Computed values

In2C3P6 (space group Cmmm, no. 65) by r²SCAN => θ_D from elastic constants 187.0 K